First-principles data

Crystal & Space group & Theory & Bulk modulus [GPa] & experiment \\
\hline
Mg2HfZrSi2 & P-3m1 & SevenNet-l3i5 (machine-learned potential) & 80 & - \\
W2Ni & I4/mmm & PET-OMat-S (machine-learned potential) & 252 & - \\
CoCu & Imma & PET-OMat-S (machine-learned potential) & 170 & - \\
TiPt3Si4 & Pm & PET-MAD-S 1.6 (machine-learned potential) & 152 & - \\
Al4PAs2Sb & I-42m & PET-OMAD-S (machine-learned potential) & 66 & - \\
Sr3GaNbO7 & I4mm & MACE-MPA-0 (machine-learned potential) & 96 & - \\
Cd3In2SnO8 & Cm & SevenNet-l3i5+D3(BJ) (machine-learned potential) & 121 & - \\
NaLiTaNbO6 & R3 & MACE-MPA-0 (machine-learned potential) & 91 & - \\
GaAl2BN4 & Pmm2 & GGA-PBEsol & 228 & - \\
Ni & Fm-3m & GGA-PBEsol & 232 & bulk modulus = 186 GPa (fcc) \\
Nd2Li3Ag & R-3m & MACE-MPA-0 (machine-learned potential) & 29 & - \\
cassiterite (stannic oxide) & - & rigid-ion Morse (force field) & 214 & bulk modulus = 203 GPa (polycrystal, 293 K, adiabatic) \\